{"compound": "In4AlSb5(100) surface", "space_group": "Imm2, no. 44", "system": "4.6 Å film", "method": "PBE", "valence band maximum below the vacuum level [eV]": 4.7}
{"compound": "LiC6", "space_group": "P6/mmm", "system": "(10-10) surface, 14.9 Å film", "method": "PBEsol", "mean density of states in a window of roughly ±0.2 eV centred on EF [states/eV per atom]": 0.243}
{"compound": "YSc3B8", "space_group": "P6/mmm, no. 191", "system": "point defect V_B^0 (site 2 of 2), 24-atom cell", "method": "r²SCAN", "mean density of states in a window of roughly ±0.4 eV centred on EF [states/eV per atom]": 0.309}
{"compound": "GaAl3O6", "space_group": "R-3", "system": "(11-20) surface, 7.3 Å film", "method": "PBE+D3(BJ)", "valence band maximum below the vacuum level [eV]": 7.3}